Al$_{2}$SeS (R3m, no. 160), ε$_{biax}$ = -1.2% in the (0001) plane | PBE+D4 | effective mass of electrons 0.48 m₀
B1 LiCl, ε$_{biax}$ = +4.5% in the (110) plane | DFT (LDA) | effective mass of electrons 0.46 m₀
Al$_{2}$O$_{3}$ (Pnma, no. 62) | DFT-PBE | effective mass of electrons 0.35 m₀
ScInN$_{2}$ (P4/mmm, no. 123) | WC | effective mass of electrons 0.10 m₀
WMoSe$_{4}$ (P$\bar{6}$m2, no. 187), ε$_{biax}$ = -1.2% in the (0001) plane | GLLB-SC | effective mass of electrons 0.47 m₀
Cd$_{2}$ZnS$_{3}$ (C2, no. 5), (001)-plane biaxial strain: +2%, cell clamped out of plane | DFT-PBE | effective mass of electrons 0.13 m₀
SeSnO$_{4}$ (Cmmm, no. 65) | DFT-PBEsol | effective mass of electrons 0.43 m₀
cubic Ca$_{3}$PCl$_{3}$ | rSCAN | effective mass of electrons 0.47 m₀
NaLiSb$_{2}$Se$_{4}$ (Pmm2, no. 25) | DFT-PBE (remark: doubtful: the gap is so narrow that the bands may be inverted) | effective mass of electrons 0.06 m₀
HfSSe, two-dimensional crystal | DFT-PBEsol | effective mass of electrons 0.32 m₀
Rb$_{2}$Pd$_{3}$Te$_{4}$ (Fddd, no. 70) | DFT-PBE | effective mass of electrons 0.57 m₀
Au$_{2}$ClBr (P3m1, no. 156) | DFT-r2SCAN (remark: doubtful: the gap is so narrow that the bands may be inverted) | effective mass of electrons 0.13 m₀
M'-LuTaO$_{4}$, ε$_{biax}$ = +2% in the (001) plane | DFT-PBEsol | effective mass of electrons 2.03 m₀
InSbSeTe$_{2}$, two-dimensional crystal | DFT-PBE (remark: doubtful) | effective mass of electrons 0.26 m₀
PbTiO$_{2}$Te (P4mm, no. 99) | RPBE (remark: doubtful: the gap is so narrow that the bands may be inverted) | effective mass of electrons 0.64 m₀
O3-NaScO$_{2}$ | DFT-PBE | effective mass of electrons 1.22 m₀
Ga$_{3}$AlB$_{2}$N$_{6}$ (Cm, no. 8) | rev-vdW-DF2 | effective mass of electrons 0.35 m₀
ZrSnCl$_{6}$ (P$\bar{3}$1m, no. 162) | optB88-vdW | effective mass of electrons 2.02 m₀
GeSiO4 (P21/c), +2.25% uniaxial strain along [001] | PBE+D3 | effective mass of electrons 0.35 m₀
PbF2 (P212121), on the lattice of SnF2 | DFT-r2SCAN | effective mass of electrons 0.70 m₀
SnSiO$_{4}$ (P2, no. 3), ε$_{biax}$ = +1.6% in the (010) plane | DFT-PBEsol | effective mass of electrons 0.46 m₀
SnGeSi$_{10}$ (Cm, no. 8), ε$_{biax}$ = -1% in the (100) plane | DFT-r2SCAN | effective mass of electrons 0.27 m₀
W$_{3}$MoO$_{12}$ (I4mm, no. 107), at 4 gigapascals | DFT-r2SCAN (remark: doubtful) | effective mass of electrons 0.26 m₀
Al$_{3}$B$_{5}$N$_{8}$ (Cm, no. 8), +2% [100] uniaxial strain | DFT-PBEsol (remark: doubtful) | effective mass of electrons 0.42 m₀
CdZn$_{2}$Al$_{2}$O$_{6}$ (R3m, no. 160) | DFT-PBE | effective mass of electrons 0.28 m₀
h-BN (P63/mmc), -1% biaxial strain in the (0001) plane | non-SCC DFTB+LJ (tight binding) | effective mass of electrons 0.55 m₀
ZrWO$_{5}$ (I4mm, no. 107) | r2SCAN+rVV10 | effective mass of electrons 0.47 m₀
SrCu$_{2}$S$_{2}$ (I4/mmm, no. 139) | DFT-r2SCAN | effective mass of electrons 0.34 m₀
MgGeO$_{2}$ (P4mm, no. 99) | PBE+D3(BJ) | effective mass of electrons 0.76 m₀
MgCd2Zn3O6 (C222) | DFT-PBE | effective mass of electrons 0.12 m₀
Al$_{2}$InGa$_{3}$As$_{6}$ (P31m, no. 157), ε$_{biax}$ = +1.6% in the (0001) plane | PBE+D3(BJ) | effective mass of electrons 0.03 m₀
SrSi$_{6}$N$_{8}$ (Imm2, no. 44), -4.5% [001] uniaxial strain | DFT-PBEsol | effective mass of electrons 1.82 m₀